Computed values

According to DFT-r2SCAN, BaSnN2 (#129) has a net magnetic moment μ of 0.00 μ_B/atom.

According to r2SCAN+D4, Ag2HgGeTe4 (#121) has a mass per unit volume of 6.52 g/cm^3, a ΔE vs. competing phases of 3 meV/atom and a DOS(E_F) of 0.01 per eV per atom.

According to DFT-r2SCAN, a (210) slab of LiIn3 (#62) has an E_vac − E_F of 3.93 eV.

At the DFT-HSE06 level, ZnGa2GeAs4 (I-42m) shows a calculated E_g (direct) of 1.18 eV.

At the r2SCAN+U level, SrCoAs2O7 (#14) shows a stabilization energy of the best altermagnetic state over the best non-altermagnetic state of -0.1 meV per magnetic atom.

According to DFT-r2SCAN, Co4Pd12S7 (I-43m) has a calculated band gap E_g of 0.00 eV.

According to DFT-r2SCAN, the (210) surface of CaCl2 (P42/mnm) has a specific surface energy of 0.33 J/m².

According to DFT-r2SCAN, the (010) surface of Co2Ni6Cu2H5 (Cmmm) has a specific surface energy of 1.20 J/m².

According to DFT-r2SCAN, Ca2MnAlSi2 (#164) has a maximum magnetic moment on an individual atom of 3.79 μ_B, a net magnetization of 0.00 T, a spin polarization ratio at the Fermi energy (absolute value) of 0.00 % and a ferromagnetic stabilization energy relative to the lowest competing magnetic order of -79 meV per magnetic atom.

At the DFT-r2SCAN level, Tl4TiO4 (#127) shows a mass per unit volume of 7.15 g/cm^3, a ΔE vs. competing phases of 85 meV/atom and a cohesive energy (E_coh) of 4.23 eV per atom.

According to DFT-r2SCAN, Sc2Ta2N (P-1) (remark: the magnetic order is undecided) has a maximum magnetic moment on an individual atom of 0.14 μ_B, a net magnetization of 0.02 T, a spin polarization ratio at the Fermi energy (absolute value) of 2 % and a ferromagnetic stabilization energy relative to the lowest competing magnetic order of 3 meV per magnetic atom.

According to r2SCAN+rVV10, HfRu2Se6 (Pm) has a mass per unit volume of 7.75 g/cm^3, a ΔE vs. competing phases of 50 meV/atom, a cohesive energy (E_coh) of 4.86 eV per atom and a DOS(E_F) of 0.03 per eV per atom.

At the DFT-HSE06 level, MgBe2H6 (#4) shows a calculated band gap E_g of 5.82 eV.

At the DFT-PBEsol level, Co6Ni5Zn (#123) shows a formation energy from the elements of -0.04 eV per atom.

According to r2SCAN+rVV10, K2SeI6 (#87) has an atomic volume of 38.6 Å³ per atom.

According to r2SCAN+rVV10, MgVSe2 (Pmma) has a bulk elastic modulus of 77 GPa.

According to DFT-r2SCAN, Li4O3 (R-3m) has a net magnetic moment μ of 0.00 μ_B/atom.

According to DFT-r2SCAN, MnTh2N4 (#139) has a bulk elastic modulus of 227 GPa.

At the DFT-r2SCAN level, SrBi3 (#221) shows a net magnetic moment μ of 0.00 μ_B/atom.

At the DFT-HSE06 level, BaB3C2N (#5) shows a calculated band gap E_g of 0.00 eV.

At the DFT-r2SCAN level, Nb4MnC2 (Cmcm) shows a net magnetic moment μ of 0.00 μ_B/atom.

At the r2SCAN+rVV10 level, Sr3MoTe5 (P-1) shows a formation energy from the elements of -1.41 eV per atom.

At the G0W0@r2SCAN, before the exciton level, TlTeF5 (#62) shows a calculated QP gap E_g (G₀W₀, no e–h interaction) of 7.53 eV.

According to r2SCAN+rVV10, the (0001) surface of InSbS (R-3m) has a specific surface energy of 0.13 J/m².

According to DFT-r2SCAN, TaNb2C3 (P63/mcm) has a formation energy from the elements of -0.67 eV per atom.

At the DFT-r2SCAN level, SrCaNd2Co4 (#6) (remark: 4f moments left out) shows a maximum magnetic moment on an individual atom of 1.60 μ_B, a net magnetization of 0.00 T, a spin polarization ratio at the Fermi energy (absolute value) of 0.00 % and a ferromagnetic stabilization energy relative to the lowest competing magnetic order of -35 meV per magnetic atom.

At the r2SCAN+rVV10 level, SnSb2Se3S (#160) shows a formation energy from the elements of -0.32 eV per atom.

According to DFT-r2SCAN, Mn2SnGe (P-6m2) has a mass per unit volume of 6.78 g/cm^3, a ΔE vs. competing phases of 107 meV/atom, a cohesive energy (E_coh) of 3.43 eV per atom and a DOS(E_F) of 0.30 per eV per atom.

At the r2SCAN+rVV10 level, NaLiS (#189) shows a mass per unit volume of 2.02 g/cm^3, a ΔE vs. competing phases of 40 meV/atom and a cohesive energy (E_coh) of 3.31 eV per atom.

According to DFT-HSE06, YCu2O4 (C2/c) has a calculated band gap E_g of 2.11 eV.

At the PET-MAD, harmonic, on a structure that the potential relaxed and DFT didn't level, HfNbSi2 (P21/c) shows a frequency of the softest zone-centre optic mode with a machine-learning interatomic potential (negative when imaginary) of 38 1/cm, an ω_max(Γ) (MLIP, no LO-TO splitting) of 438 1/cm, a lowest phonon frequency at cell-doubling wavevectors from a machine-learning potential (negative if imaginary) of 20 1/cm, an imaginary soft-mode frequency from an ML potential (most negative value, 0 if none) of 0 1/cm, a highest phonon wavenumber calculated with a machine-learning force field of 438 1/cm and a mean phonon frequency ⟨ω⟩ (MLIP) of 233 1/cm.

According to DFT-r2SCAN, a (10-11) slab of C40 vanadium disilicide has a specific surface energy of 2.14 J/m².